Simulation summary

NO adsorbed on bare GaN(10-10), coverage 1.01 per nm², intact | HSE06-D3//r2SCAN+rVV10 (remark: not checked against measurements) | E_ads (negative for stable adsorption) -1.00 eV
TiBr4 adsorbed on Al-terminated γ-TiAl(110) precovered with 8.8 H per nm², 1.37 nm² cell | r2SCAN+rVV10//rev-vdW-DF2 (remark: the same calculation in rev-vdW-DF2 missed its lab check on clean surfaces; the energy of spin polarization is rev-vdW-DF2's; the slab's lower magnetic state isn't used) | adsorption energy (negative values indicate binding) -2.58 eV | ΔΔE_ads vs. clean surface (positive = weaker binding) -0.03 eV
atomic iodine adsorbed on the Si-terminated (10-12) surface of TaSi2 with 9.2 preadsorbed chlorine atoms per nm², 1.53 nm² cell | r2SCAN+rVV10//rev-vdW-DF2 (remark: the same calculation in rev-vdW-DF2 missed its lab check on clean surfaces; the surface itself rearranges; the layer has a lower arrangement that the search missed; may include a further rebuilding of the surface; the layer is metastable) | adsorption energy (negative values indicate binding) -1.18 eV | ΔΔE_ads vs. clean surface (positive = weaker binding) 1.63 eV
SiH(NMe2)3 adsorbed on Si(100)-(2×1), with one F on each dimer atom, coverage 0.85 per nm², intact | ωB97M-V//r2SCAN+rVV10 (remark: not checked against measurements) | E_ads (negative for stable adsorption) -0.59 eV
C6H6/Rh(100) | RPBE//rev-vdW-DF2 (remark: the same calculation in rev-vdW-DF2 missed its lab check) | adsorption energy (negative values indicate binding) -1.21 eV | formation energy (reference species: CH4(g), H2(g)) 5.79 eV
SiH3(NiPr2) adsorbed on the clean La2O3(0001) surface of the hexagonal phase, coverage 0.83 per nm², intact | r2SCAN+rVV10 (remark: not checked against measurements) | E_ads (negative for stable adsorption) -1.16 eV
MoCl5 adsorbate on tetragonal MoSi2(112) (Si termination) precovered with N(CH3)2 at 3.2 nm⁻², 1.24 nm² cell | r2SCAN+rVV10//rev-vdW-DF2 (remark: the same calculation in rev-vdW-DF2 missed its lab check on clean surfaces) | adsorption energy (negative values indicate binding) -2.78 eV
Co(CH2CHCH2)(CO)3 adsorbed on Si-terminated CoSi2(111) precovered with 16.1 Si per nm², 1.49 nm² cell | optB88-vdW//rev-vdW-DF2 (remark: the same calculation in rev-vdW-DF2 missed its lab check on clean surfaces) | adsorption energy (negative values indicate binding) -1.05 eV
Si2Cl6 adsorbed on Si-terminated NbSi2(10-12) precovered with 7.8 Cl per nm², 1.53 nm² cell | RPBE//rev-vdW-DF2 (remark: the same calculation in rev-vdW-DF2 missed its lab check on clean surfaces; the surface itself rearranges; the layer rearranges into a lower form than its reference) | adsorption energy (negative values indicate binding) 0.28 eV | ΔΔE_ads vs. clean surface (positive = weaker binding) -0.15 eV
Ru(Me-amd)2(CO)2 adsorbed on Ru(10-15) precovered with 5.9 Si per nm², 1.69 nm² cell, Me-amd: N,N'-dimethylacetamidinate | RPBE//rev-vdW-DF2 (remark: the same calculation in rev-vdW-DF2 missed its lab check on clean surfaces; an adsorbed state may be short-lived) | adsorption energy (negative values indicate binding) 0.29 eV
CH4 adsorbed on bare NiO(100), coverage 0.73 per nm², intact | HSE06-D3//r2SCAN+rVV10 (remark: not checked against measurements; no Hubbard U) | E_ads (negative for stable adsorption) -0.24 eV
Mo(CO)6 on the silanol-free α-quartz SiO2(0001) surface terminated by Si–O–Si bridges, coverage 0.70 per nm², intact | RPA@PBEsol//r2SCAN+rVV10 (remark: not checked against measurements) | E_ads (negative for stable adsorption) -0.28 eV